Calculated properties

compound; method; shortest Ru-Ru bond length at the adsorbate/surface interface [Å]; d(Ru–F) in the adsorbate [Å]
RuF adsorbate on Ru(0001); rev-vdW-DF2; 2.39; 1.87